* silicon carbide (SiC) (F$\bar{4}$3m, cubic), S on C's site at the Si core of the 30° Shockley partial, Burgers vector 1/6⟨112⟩, line along ⟨110⟩, glide plane (111), core structure: glide set, with its core atoms paired along the line, one defect per 12.3 Å of line: r²SCAN d$_{NN}$(S) at the dislocation core, q = +2 2.15 Å, q_Löwdin(S) at the dislocation core, defect charge q = +2 -0.04 e, distance of the lowest-energy site from the dislocation core centre, charge state +2 2.7 Å, excess Voronoi volume, in the undecorated dislocation core, of the lowest-energy site for defect charge +2 6.6 %
* wurtzite gallium nitride (P6$_{3}$mc, hexagonal), Mg–vacancy complex (Mg$_{\mathrm{Ga}}$–Vac$_{\mathrm{Ga}}$), net magnetization 2 μB (q = -2), 1 μB (q = -3): HSE (remark: the pair isn't bound at some charges; from an extrapolated curve; such barriers missed their lab check, and real ones can be far lower) classical thermal barrier for electron capture from the 1D configuration-coordinate model, starting charge state -2 0.05 eV, classical hole-capture energy barrier from the crossing of the configuration-coordinate curves, initial charge -3 1.65 eV
* extra Ir atom in amorphous SiO$_{2}$ with one OH group per six Si, q = +2, ensemble mean over amorphous models, lowest-energy site in each: r²SCAN (remark: the glass is a bond-switching model) atoms-in-molecules (AIM) charge on Ir 1.15 e, spin moment of the whole cell (N↑ − N↓) 1 Bohr magnetons
* rutile tin dioxide (P4$_{2}$/mnm, tetragonal), Sn-site Co (Co$_{\mathrm{Sn}}$), net magnetization 2 μB (q = +1), 1 μB (q = 0): HISS (remark: the spin is unsure; a lower electronic state was found; from an extrapolated curve; such barriers missed their lab check, and real ones can be far lower) classical thermal barrier for electron capture from the 1D configuration-coordinate model, starting charge state +1 0.77 eV
* interstitial O in amorphous In-Ga-Zn oxide (In:Ga:Zn = 3:1:2), mean over sites: HISS + transition-state theory with r2SCAN prefactors (remark: a learned potential made the glass; not checked against measurements; it may sooner change its charge at most sites; a lower hop is often missed) log10 of the lowest-barrier hop rate per second, charge 0, O-O bond passing to another pair of O, at 100 °C -9.8, log10 of the lowest-barrier hop rate per second, charge 0, O-O bond passing to another pair of O, at 250 °C -3.2, log10 of the lowest-barrier hop rate per second, charge 0, O-O bond passing to another pair of O, at 400 °C 0.4
* bixbyite In2O3 (Ia-3), Tc on In's site, charge +3, spin 1/2, on the In site with 6 O at a mean 2.19 Å, about C2 symmetry, nucleus: O with 1 Tc at 1.85 Å and 3 In at 2.34 to 2.42 Å, 1.85 Å from the atom with the most spin, mean of 2 alike: r2SCAN on HSE06 geometries (remark: in a test radical the isotropic part was over 25% off the all-electron value) isotropic ¹⁷O hyperfine constant A$_{iso}$ -10.8 MHz, anisotropic part b of the ¹⁷O hyperfine interaction (A∥ = a$_{iso}$ + 2b) -14.2 MHz
* hafnium carbide (HfC) (Fm$\bar{3}$m, cubic), (111) face, 16.1 Å slab with stepped termination, surface cell a = 6.56 Å, b = 6.56 Å, γ = 60°, one of its two surfaces, Hf site at depth 1.21 Å from the outermost atom: r²SCAN (remark: r2SCAN probably overstates the clean faces' magnetism; may depend on the slab's thickness) Bader charge 1.38 e, nearest Hf–C separation 2.187 Å, local magnetic moment 0.38 Bohr magnetons
* β-gallium oxide (C2/m, monoclinic), C at an interstitial site (C$_{\mathrm{i}}$), charge +1, spin 1/2, about C1 symmetry, nucleus: Ga with 6 O at 1.91 to 2.10 Å, 2.76 Å from the atom with the most spin: DD-PBE0 on HSE06 geometries (remark: this charge is never the stable one; the isotropic part lacks core polarization) isotropic hyperfine parameter a(⁶⁹Ga) 80.9 MHz, ⁶⁹Ga anisotropic hyperfine parameter b (A∥ = a + 2b) 2.18 MHz
* o-Hf$_{0.5}$Zr$_{0.5}$O$_{2}$(100) on a-SiO$_{2}$, O atom (bonded to 2 Si at 1.62 Å with an angle of 116°; 3.7 Å from the defect's centre; 1.7 Å into the amorphous SiO2 from the interface) at an O vacancy (charge +2; 0.6 Å into the amorphous SiO2 from the interface) in a stack: r2SCAN ΔSCF on HSE06 geometries (remark: atoms' shifts narrowly missed their lab check; one small model of the interface; the alloy is an ordered stand-in; includes a wider rearrangement of the stack; atoms move off their sites; includes this model's interface dipole) O 1s binding-energy shift relative to the defect-free orthorhombic Hf$_{0.5}$Zr$_{0.5}$O$_{2}$ mean line 2.11 eV
* CH$_{3}$CH$_{2}$I adsorbed on Ru(0001) with a precoverage of 2.9 CH$_{2}$CHCH$_{2}$ nm⁻², supercell area of 1.02 nm²: rev-vdW-DF2 (remark: this method missed its lab check on clean surfaces) E$_{ad}$ (negative = bound) -1.15 eV, adsorption energy relative to that on the clean surface (positive = destabilized) 0.28 eV
* Ge$_{4}$Se$_{3}$S (P$\bar{1}$, triclinic), Se-site Sb (Sb$_{\mathrm{Se}}$), ordered alloy, Wyckoff site 2i with 3 Ge neighbors at an average distance of 2.57 Å, chemical potentials of the pure elements: rev-vdW-DF2 with HSE06 band edges (remark: not checked against measurements) formation energy (E$_{F}$ = E$_{g}$/2) 1.32 eV, most stable charge state with the Fermi level at midgap -1 e
* hydroxylated (1$\bar{1}$02)-oriented α-Al$_{2}$O$_{3}$ slab with 4.1 singly coordinated and 4.1 bridging OH groups per nm², O atom (bonded to H and C, and to Al of the surface; accepting an H bond from O, donating an H bond to O) of intact adsorbed MeOH, surface coverage 0.82 nm⁻²: HSE06 ΔSCF on r2SCAN+rVV10 geometries (remark: not checked against measurements) shift in oxygen 1s binding energy from that of oxygen bonded to hydrogen and carbon in methanol vapour -0.58 eV
* F-covered monoclinic HfO$_{2}$($\bar{1}$11), 18.3 F atoms/nm², reaction Hf* + 4 F* + Hdmae(g) → Hf vacancy + HfF3(dmae)(g) + HF(g) (dmae = 2-dimethylaminoethoxide) at a top Hf atom (originally bonded to 6 F; already out on the surface, 6.3 Å from its lattice site), with surface reconstruction, 1.31 nm² surface cell: rev-vdW-DF2//r2SCAN+rVV10 (remark: r2SCAN+rVV10 missed its lab check on which materials etch; the surface has many rebuilt forms, and lower ones may exist; the surface is metastable, as it has a lower form) overall ΔE per removed atom 1.77 eV
* oxygen vacancy (V_O) close to the interface of indium-terminated InAs(001) with Al$_{2}$O$_{3}$, 3.2 Å into the amorphous Al2O3 from interface 2, the lower cation-terminated (001) face of InAs against Al2O3, at a site bonded to 3 Al: HSE (remark: one site in one model; one charge is only metastable; includes a wider rearrangement of the stack; a nearby site is lower; a lower state of another sort isn't counted; a lower structure may be missing; this method missed its lab check; includes rebonding) mass-weighted displacement ΔQ between charge states +2 and 0 23.1 amu^½ Å
* zinc-blende boron phosphide, Al at an interstitial site (Al$_{\mathrm{i}}$), q = +2, 1 unpaired spin, defect density 1e20 cm⁻³, without phonon-carrier scattering: r2SCAN + T-matrix and Boltzmann transport (remark: this method missed its lab check on dopants that give free carriers; leaves out scattering by the defect's spin or reorientation; the force constants are rough; sensitive to a small gap between the defect's levels) average inverse relaxation time for phonon-defect scattering at 1.5 THz (force-constant change ΔK only) 0.028 ns⁻¹, average inverse relaxation time for phonon-defect scattering at 2 THz (force-constant change ΔK only) 0.091 ns⁻¹, average inverse relaxation time for phonon-defect scattering at 3 THz (force-constant change ΔK only) 0.53 ns⁻¹, average inverse relaxation time for phonon-defect scattering at 4 THz (force-constant change ΔK only) 2.0 ns⁻¹, average inverse relaxation time for phonon-defect scattering at 6 THz (force-constant change ΔK only) 18 ns⁻¹, average inverse relaxation time for phonon-defect scattering at 8 THz (force-constant change ΔK only) 76 ns⁻¹
* Fe-segregated Mo(001)/TiN(001) coincidence interface, solute in place of Mo, 3.1 Å away from the interface plane, areal density one solute per 0.79 nm², 8:9 cell matching, rotation angle 45°, TiN in-plane strains of -0.7% and -0.7%: r²SCAN (remark: not checked against measurements; an idealized interface, with no sites tried inside the TiN) solute binding energy relative to a substitutional site in bulk Mo, negative if bound -0.40 eV
* C on Si's site near the interface of SiO2 on 4H-SiC(11-20), 0.9 Å into the 4H-SiC from interface 1, at a site bonded to 3 C + 1 O: HSE (remark: one site in one model; this method missed its lab check) Hubbard U of the defect level, U_eff, with q = +1 as the middle charge state 0.13 eV, Hubbard U of the defect level, U_eff, with q = 0 as the middle charge state 3.38 eV, Hubbard U of the defect level, U_eff, with q = -1 as the middle charge state 0.31 eV
* first transition state in the aqueous cleavage of the Ge-Ge bond of Ge(OGeH3)(GeH3)2-GeH3 (a cluster model of germanium under its native oxide) by water, 3 further explicit waters, in pure water, associative path; at this point: Ge-O forms and H transfer: ωB97M-V/SMD//B3LYP-D4 WBI of the Ge–Ge bond to the leaving group 0.77, IAO charge on the central Ge atom 0.60 e, net atomic charge of the leaving Ge from IAO population analysis 0.06 e, Wiberg bond order (WBO) of the forming germanium–oxygen bond 0.52
* hydrolysis of the Si–N bond in the silicon nitride cluster model Si(OH)$_{3}$-NHSiH$_{3}$ by water in aqueous solution, associative reaction in pure water with 4 more waters included explicitly: ωB97M-V/C-PCM//B3LYP-D4 (remark: this method missed its lab check) relative Gibbs energy of the post-reaction complex (25 °C, separated reactants as zero) -15.4 kJ/mol
* zinc-blende boron nitride, B-site Cr (Cr$_{\mathrm{B}}$), charge +1, spin 1, about Td symmetry, nucleus: B with 4 N at 1.56 to 1.57 Å, 3.62 Å from the atom with the most spin, mean of 6 alike: HSE (remark: in a test radical the isotropic part was over 25% off the all-electron value) smallest-magnitude principal value of the ¹¹B hyperfine tensor -0.40 MHz, ¹¹B principal hyperfine component A$_{2}$ (intermediate in magnitude) -0.41 MHz, largest-magnitude principal value of A(¹¹B) 1.35 MHz, core polarisation term of the ¹¹B isotropic HFCC 0.00 MHz
* NbAl3 (I4/mmm), Ru on Al's site, the lowest of the inequivalent sites, rich limits set by the pure elements or spontaneous vacancies, ignoring other compounds: RPBE on r2SCAN geometries (remark: not checked against measurements) Ru impurity formation energy in the Nb-rich limit, referenced to bulk Ru 0.51 eV, Ru impurity formation energy in the Al-rich limit, referenced to bulk Ru 1.07 eV
* short-circuited Ru(0001)/wurtzite AlN(0001)/Ru(0001) capacitor, 8 cation planes thick, hcp Ru strained to fit the film, abrupt single-domain model, with 1/3 N added for each outermost cation at its top interface, polarized toward the top interface, planes counted from the interface that the polarization points away from: r2SCAN+rVV10 (remark: not checked against measurements) out-of-plane polar displacement of cations relative to anions in cation layer 1 0.56 Å, out-of-plane polar displacement of cations relative to anions in cation layer 2 0.58 Å, out-of-plane polar displacement of cations relative to anions in cation layer 3 0.58 Å, out-of-plane polar displacement of cations relative to anions in cation layer 4 0.58 Å, out-of-plane polar displacement of cations relative to anions in cation layer 5 0.58 Å, out-of-plane polar displacement of cations relative to anions in cation layer 6 0.59 Å
* bare W(110), O atom (in C4O4W; bonded to C, and to W of the surface) of the adsorbed product of the step W(CO)5* → W(CO)4* + CO* (earlier: W(CO)6 dissociates at its bond to CO), coverage 0.88 per nm²: r2SCAN on r2SCAN+rVV10 geometries (remark: the product may have lower forms) net Bader charge of the oxygen atom in the ground state -1.12 e, final-state Bader charge of O, including the core-hole charge -0.75 e, Bader electron gain ΔN of the adsorbate in response to core ionization (overestimates the transferred charge) 0.85
* extra Co atom in OSG (SiCOH) in which one quarter of the bridges are CH$_{2}$, in charge state +2, E$_{F}$ = (E$_{VBM}$ + E$_{CBM}$)/2, averaged over the most favourable site per cell: HSE06 on r2SCAN geometries (remark: not checked against measurements; the glass is a bond-switching model) solution energy referenced to the isolated Co atom 0.42 eV
* interstitial N near the interface of SiO2 on Si3N4, 1.1 Å into the amorphous SiO2 from interface 2, bonded to 1 N + 1 Si at charge +1, bonded to 3 Si at charge -3: HSE (remark: one site in one model; its depth differs with its charge; this method missed its lab check) E$_{t}$ − E$_{v}$ (+1/-1), a-Si$_{3}$N$_{4}$ 0.65 eV, (+1/-1) charge transition level below the CBM of amorphous Si$_{3}$N$_{4}$ 3.80 eV, E$_{t}$ − E$_{v}$ (+1/-1), a-SiO$_{2}$ 2.98 eV, (+1/-1) charge transition level below the CBM of amorphous SiO$_{2}$ 4.49 eV
* diamond-cubic Ge (Fd-3m) with 3.12% of its atoms replaced by Ti (1.4×10²¹ cm⁻³), periodic dopants in charge state q = 0, undoped lattice parameters from r2SCAN, w/o SOC, CB edge taken as E$_{c}$(L): HSE06 on r2SCAN geometries (remark: not checked against measurements) position of the Γ conduction-band minimum relative to E$_{c}$ before doping -0.047 eV, doping-induced shift of the Γ valley relative to the conduction band edge 0.095 eV, energy separation of the Δ valley at 0.81 ΓX from the conduction band edge in the undoped material 0.323 eV
* (Na, B)-codoped w-ZnO with Na on 16.7% and B on 16.7% of cation sites, unstressed single-domain crystal, disorder represented by a single Zn$_{32}$Na$_{8}$B$_{8}$O$_{48}$ quasirandom cell: r²SCAN (remark: the same calculation in r2SCAN+rVV10 missed its lab check) piezoelectric charge constant d33 13.9 pm/V, piezoelectric charge constant d31 -5.7 pm/V, piezoelectric charge constant d15 -11.3 pm/V, clamped-film piezoelectric coefficient d33,f along c 8.41 pm/V
* amorphous In-Zn oxide (In:Zn = 2:1), Zn atom (bonded to 4 O; 2.03 Å from the defect) at an O vacancy (charge +2; the missing O was bonded to 2 In and 2 Zn; nearest metals Zn at 2.0 Å, In at 2.2 Å, Zn at 2.3 Å, In at 2.4 Å and In at 3.6 Å): r²SCAN (remark: such values missed their lab check; a learned potential made the glass; includes a lasting rearrangement of the glass) ⁶⁷Zn NQCC (C_Q) 45.8 MHz, EFG tensor asymmetry 0.51
* a-GaZnO (Ga:Zn = 1:1), O atom (bonded to 2 Ga and 1 Zn at 1.85 to 1.98 Å), no defects, quench #7: LAK on r2SCAN geometries (remark: such values missed their lab check; a learned potential made the glass) C_Q(¹⁷O) 5.28 MHz
* α-quartz GeO2 (P3121), Mg on Ge's site, charge +1, spin 3/2, about C2 symmetry, nucleus: Mg with 4 O at 1.90 to 1.97 Å, part of the defect, 1.97 Å from the atom with the most spin: HSE (remark: a lower, rearranged state exists; the ground state is unsure; the isotropic part lacks core polarization) isotropic part of the ²⁵Mg hyperfine tensor 4.54 MHz, anisotropic ²⁵Mg hyperfine coupling constant b (A∥ = a + 2b) -0.06 MHz
* vertical heterostructure of WSe$_{2}$, MoSe$_{2}$ and WSe$_{2}$ monolayers stacked AbA CaC AcA from the bottom up, stacking written from the bottom layer up, anion sites capitalized, lattice mismatch fully accommodated by strain: rev-vdW-DF2 (remark: not checked against measurements; sensitive to the choice of valence shells) interlayer binding energy E$_{b}$ per interface 22.76 meV/Å²
* added fluorine atom in amorphous Ta$_{2}$N, average over structural realizations, tunnelling omitted: PBEsol + harmonic transition-state theory on rescaled r2SCAN geometries and vibrations (remark: not checked against measurements; a cell of the glass isn't fully settled; the settled glass's own saddles weren't calculated, which makes the barrier unsure; a most stable site has a host atom moved to another place, and a lower one may have been missed; a site's energy may be too low, if the glass itself settled; for H in metallic glasses such barriers are mostly above the measured ones; a learned potential made the glass; may be off by several orders of magnitude) log10 of the diffusion coefficient in m²/s at 25 °C -55.6, log10 of the diffusion coefficient in m²/s at 100 °C -45.8